First-principles data

Compound & Symmetry & Case & Method & Remark & Defect formation energy [eV] \\
\hline
GeS2 & Ibam & neutral point defect S_Ge, biaxially strained by -2.4% in the (001) plane, supercell of 36 atoms, germanium-rich & LDA & doubtful: it includes the strain energy of another functional's geometry & 3.4 \\
Sc5InN6 & P2/m & neutral Sc vacancy (site 2 of 3), 24-atom cell, from the pure elements & PBE & doubtful & 9.3 \\
TiTaSi2 & R-3m & neutral point defect v_Si, 28-atom host supercell, chemical potentials taken from the elemental phases & PBE & - & 1.4 \\
Ga2AlN3 & P3m1 & neutral point defect v_N (site 4 of 6), 48-atom host supercell, chemical potentials taken from the elemental phases & PBEsol & - & 5.7 \\
rock-salt TaC & Fm-3m & neutral point defect v_C, C-rich limit, 32-atom supercell & PBE & - & 0.6 \\
PbSn4Te5 & I4/mmm & neutral Sn vacancy (site 1 of 2), 30-atom cell, from the pure elements & PET-OMat-S (machine-learned potential) & - & 0.9 \\
CuRh2S4 & I41/amd & neutral point defect v_S, 28-atom host supercell, chemical potentials taken from the elemental phases & PBEsol & - & 2.1 \\
Ge3Si2C & Cm & neutral point defect v_Si (next to 2 C), 36-atom host supercell, chemical potentials taken from the elemental phases & MS2 & doubtful: it includes the strain energy of another functional's geometry & 2.0 \\